crystal & symmetry & case & observed & method & remark & result \\
\hline
ordered Sc2Te2.75Se0.25 & C2 & - & - & DFT-HSE06 & - & energy of formation -1.5 eV per atom \\
Al2ScLa & P4/mmm & (1 1 0) slab, 7.5 Å thin film & - & DFT (LDA) & - & calculated band gap 0.0 eV \\
Pd & R-3m & (0001) surface, 20.4 Å film & bulk Pd (Fm-3m): band gap = 0 eV (a metal, no gap) & DFT-HSE06 & - & calculated band gap 0.0 eV \\
Ni3IrY2As4 & P-4m2 & - & - & DFT-PBEsol & - & density of states within about 0.4 eV of the Fermi level 0.490 states/eV per atom \\
CuC3NH4I & - & 2D sheet & - & DFT-HSE06 & - & electron affinity 3.3 eV \\
Al4Mo11Nb & Amm2 & neutral Nb-on-Mo antisite defect (Nb_Mo) (site 1 of 6), supercell of 32 atoms & - & DFT-r2SCAN & - & mean outward shift of the defect site's first shell of neighbours 0.010 Å; largest shift of a host atom 0.018 Å \\
IrNb3 & Pm-3n & Re on the Ir site (Re_Ir), 1 out of 8 & - & r2SCAN+SOC & - & density of states within about 0.4 eV of the Fermi level 0.648 states/eV per atom \\
Cd2MgSSe2 & Immm & - & - & DFT-HSE06 & - & energy of formation -0.9 eV per atom \\
SnPd & P63/mmc & (10-10) slab, 14.1 Å thin film & - & DFT (LDA) & doubtful: it includes the strain energy of another functional's geometry & surface energy 1.1 J/m² \\
Ru3Ti2Sc & P4/mmm & (1 0 1) slab, 11.7 Å thin film & - & PET-MAD-S 1.6 (machine-learned potential) & - & surface energy 2.8 J/m² \\
Ga4Zn3AgY2 & P-4m2 & In on the Zn site (In_Zn) (4-fold site), 1 out of 12 & - & PET-OMAD-S (machine-learned potential) & - & substitution energy 0.2 eV \\
NbZr5Hf2N8 & P2/m & neutral Nb-on-Zr antisite defect (Nb_Zr) (site 2 of 2), supercell of 32 atoms & - & DFT-HSE06 & - & density of states within about 0.4 eV of the Fermi level 0.276 states/eV per atom \\
HfGeO4 & C2/c & Ta on the Hf site (Ta_Hf), 1 out of 4 & - & mBJ & - & net spin moment of the cell 1 μB; largest spin moment on one atom 0.840 μB \\
Ag2CaSrAs2 & P-3m1 & (11-20) slab, 4.5 Å thin film & - & DFT-HSE06 & doubtful: it includes the strain energy of another functional's geometry & surface energy 0.7 J/m² \\
SrBaSeTe & R3m & - & - & PET-OMAD-S (machine-learned potential) & - & lowest optical phonon at the zone centre (negative if imaginary) 82.09 cm⁻¹ \\
Ti4Nb3 & I4/mmm & (110) surface, 11.5 Å film & - & DFT-HSE06 & - & density of states within about 0.2 eV of the Fermi level 1.107 states/eV per atom \\
Rh2CoS4 & Fd-3m & - & - & PBEsol+DMFT & - & largest lasting moment of a d shell in the paramagnet 0.385 μB; largest instantaneous moment of a d shell 1.525 μB \\
In2Hg2Sr & I4/mmm & (1 0 0) slab, 9.1 Å thin film & - & DFT-r2SCAN & - & mean distance to the nearest neighbour 3.005 Å; distance between the film's outermost nuclei 7.260 Å; shortest distance between two atoms 2.858 Å \\
Cu6La2P3 & P-62m & - & - & DFT-HSE06 & - & calculated band gap 0.0 eV \\
PtSTe & Pm & Sb substituting for Te (site 1 of 4), 1 in 8 & - & PET-MAD-S 1.6 (machine-learned potential) & doubtful: it includes the strain energy of another functional's geometry & substitution energy 0.0 eV \\
CsVP2S7 & C2 & - & - & DFT-PBEsol & doubtful & calculated widest gap near the Fermi level 0.520 eV \\
Ni5InTe & P4/mmm & - & - & DFT-PBEsol & - & density of states within about 0.4 eV of the Fermi level 0.614 states/eV per atom \\
InAuNi2Sb & P3m1 & (11-20) slab, 6.3 Å thin film & - & PBEsol+DMFT & - & largest lasting moment of a d shell in the paramagnet 0.143 μB; largest instantaneous moment of a d shell 0.987 μB; mass enhancement of the quasiparticles 1.320 \\
YZnPS & R-3m & sheet, 1 layer & - & rev-vdW-DF2 & - & electron affinity 5.4 eV \\